We ran r2SCAN ΔSCF on r2SCAN+rVV10 geometries on an O atom (in C3H9O4Si; bonded to H and O; donating an H bond to O) of the adsorbed product of the step O-SiHMe(OEt)* + O3 → O-SiMe(OEt)(OOOH)* (earlier: SiHMe(OEt)2 binds at O-H and loses OEt as EtOH) on hydroxylated α-cristobalite SiO2(101) (single silanols, 4.9 OH/nm²) (adsorbate coverage of 0.61 per nm²) (remark: not checked against measurements; the product may have lower forms) and found that its O 1s core-level shift in the initial-state approximation (referenced to O bonded to O in gas-phase O3) is -0.90 eV.
We ran PBEsol ΔSCF on HSE06 geometries on an O atom (bonded to 3 Ga at 1.88 to 1.98 Å; 2.3 Å from the defect's centre; 4.1 Å into the amorphous InGaZnO4 from the interface) at N on O's site with added H (charge +5; spin moment 1 μB; 3.7 Å into the amorphous InGaZnO4 from the interface) in a stack of amorphous Al2O3 on an amorphous InGaZnO4 substrate (remark: atoms' shifts narrowly missed their lab check; one small model of the interface; includes a wider rearrangement of the stack; an unsure alignment; atoms move off their sites) and found that its O 1s ΔBE, initial-state part (with defect minus without, same atom) is 1.09 eV and its screening part of the defect-induced O 1s core-level shift (same atom, with vs. without the defect) is 0.02 eV.
We ran r2SCAN ΔSCF on r2SCAN+rVV10 geometries on a surface O atom (bonded to H and 2 La, and to In of the adsorbate; donating an H bond to O; 0.2 Å above the adsorbate-free surface's top heavy atom) beside the adsorbed product of the step O-H* + InMe3 → O-InMe2* + CH4 on hydroxyl-covered hexagonal La2O3(0001) bearing 10.0 OH groups per square nanometer (adsorbate coverage of 0.83 per nm²) (remark: its lab check passed, but had no case like this; one of several forms of this termination; the surface is metastable, as it has a lower form; the substrate's O line converged slowly; the product may have lower forms) and found that its ΔBE_initial(O 1s) vs. substrate peak is 1.27 eV.
When an O atom (bonded to 3 Al at 1.73 to 1.82 Å; 3.3 Å from the defect's centre; 4.1 Å into the amorphous Al2O3 from the interface) at an O vacancy with 2 N in place of 2 O beside it (charge +5; spin moment 1 μB; 0.9 Å into the amorphous Al2O3 from the interface) in a stack of amorphous Al2O3 on amorphous InGaZn4O7 is calculated with PBEsol ΔSCF on HSE06 geometries (remark: atoms' shifts narrowly missed their lab check; one small model of the interface; includes a wider rearrangement of the stack; atoms move off their sites), the ΔE_init(O 1s) relative to the mean binding energy inside defect-free a-Al2O3 is 1.37 eV and the core-hole screening part of the oxygen 1s XPS peak shift from the mean position inside the defect-free amorphous Al2O3 layer is 0.13 eV.
We ran r2SCAN ΔSCF on r2SCAN+rVV10 geometries on an O atom (in C3NiO3; bonded to C; O-C 1.14 Å) of the adsorbed product of the step Ni(CO)4 → Ni(CO)3* + CO* on bare Rh(111) slab (adsorbate coverage of 1.01 per nm²) (remark: not checked against measurements; the product may have lower forms) and found that its O 1s BE shift, initial-state part (adsorbate-free surface WF added, reference: O bonded to C in gas-phase Ni(CO)4) is -0.17 eV.
When an O atom (bonded to 1 Si at 1.68 Å and 2 Hf at 2.15 to 2.40 Å; bonded to the added Si; 1.3 Å into the amorphous HfO2 from the interface) at an In dangling bond (backed by two As and one O) with Si in place of the In (charge +1; spin moment 1 μB; 0.1 Å into the InAs from the interface) in a stack of In-terminated InAs(001) capped with HfO2 is calculated with PBEsol ΔSCF on HSE06 geometries (remark: atoms' shifts narrowly missed their lab check; one small model of the interface), the ΔE_init(O 1s) relative to the mean binding energy inside defect-free a-HfO2 is 0.85 eV and the core-hole screening part of the oxygen 1s XPS peak shift from the mean position inside the defect-free amorphous HfO2 layer is -0.27 eV.
When a surface O atom (bonded to 2 Zr, and to C of the adsorbate; 0.1 Å above the adsorbate-free surface's top heavy atom) beside intact adsorbed CoCp(CO)2 on bare monoclinic ZrO2(-111) (coverage 0.75 per nm²) is calculated with r2SCAN ΔSCF on r2SCAN+rVV10 geometries (remark: its lab check passed, but had no case like this), the ΔBE_initial(O 1s) vs. substrate peak is 0.71 eV.